InTe2 (#164), under biaxial strain of +0.5% in the (10-10) plane by r²SCAN -> near-Fermi-level density of states (DOS, window half-width ≈ 0.2 eV) 0.578 states/eV per atom, average electron speed at the Fermi level 7.196 10⁵ m/s, strain energy 0.330 meV/atom, average in-plane stress (σ_xx + σ_yy)/2 (tensile > 0) 0.350 GPa
CSnTi2 (#194), lattice parameters set to Ti2CGe values by vdW-DF-cx -> near-Fermi-level density of states (DOS, window half-width ≈ 0.2 eV) 0.400 states/eV per atom